C8H7F3O (P212121) | r2SCAN+rVV10 | electric field gradient Vzz at O -16.2 ×10²¹ V/m² | ηQ(O) 0.98 | unsigned quadrupole coupling constant (QCC) of O 10.0 MHz | highest nuclear quadrupole resonance frequency of oxygen 2.65 MHz
trigonal CaZn2(BO3)2 (P-3, No. 147) | r2SCAN+rVV10 | electric field gradient Vzz at O 6.76 ×10²¹ V/m² | ηQ(O) 0.73 | unsigned quadrupole coupling constant (QCC) of O 4.18 MHz | highest nuclear quadrupole resonance frequency of oxygen 1.16 MHz
trigonal Rb3NaCr2O8 (P-3m1, No. 164) | r2SCAN | electric field gradient Vzz at Na -0.43 ×10²¹ V/m² | ηQ(Na) 0.00 | unsigned quadrupole coupling constant (QCC) of Na 1.07 MHz | highest nuclear quadrupole resonance frequency of sodium 0.536 MHz | electric field gradient Vzz at Cr -1.30 ×10²¹ V/m² | ηQ(Cr) 0.00
tetragonal MoNi2Rh (I-4m2, No. 119) | r2SCAN | electric field gradient Vzz at Mo -0.09 ×10²¹ V/m² | ηQ(Mo) 0.00 | unsigned quadrupole coupling constant (QCC) of Mo 0.049 MHz | highest nuclear quadrupole resonance frequency of molybdenum 0.015 MHz | electric field gradient Vzz at Rh -0.05 ×10²¹ V/m² | ηQ(Rh) 0.00
monoclinic K2PtRh2Se6 (C2/m, No. 12) | r2SCAN+rVV10 | electric field gradient Vzz at K -1.80 ×10²¹ V/m² | ηQ(K) 0.01 | unsigned quadrupole coupling constant (QCC) of K 2.62 MHz | highest nuclear quadrupole resonance frequency of potassium 1.31 MHz | electric field gradient Vzz at Rh 3.00 ×10²¹ V/m² | ηQ(Rh) 0.01
Sr4Pd (I4/mmm) | r2SCAN+rVV10 | electric field gradient Vzz at Pd 1.23 ×10²¹ V/m² | ηQ(Pd) 0.00 | unsigned quadrupole coupling constant (QCC) of Pd 19.6 MHz | highest nuclear quadrupole resonance frequency of palladium 5.89 MHz
tetragonal Mg3MnPd4 (P4/mmm, No. 123) | r2SCAN | electric field gradient Vzz at Mn -1.66 ×10²¹ V/m² | ηQ(Mn) 0.15 | unsigned quadrupole coupling constant (QCC) of Mn 13.2 MHz | highest nuclear quadrupole resonance frequency of manganese 3.95 MHz | electric field gradient Vzz at Pd 3.57 ×10²¹ V/m² | ηQ(Pd) 0.59
monoclinic LiAcNpO5 (C2/c, No. 15) | r2SCAN+U | electric field gradient Vzz at Li 0.121 ×10²¹ V/m² | ηQ(Li) 0.62 | unsigned quadrupole coupling constant (QCC) of Li 0.117 MHz | highest nuclear quadrupole resonance frequency of lithium 0.062 MHz | electric field gradient Vzz at Ac 67.8 ×10²¹ V/m² | ηQ(Ac) 0.12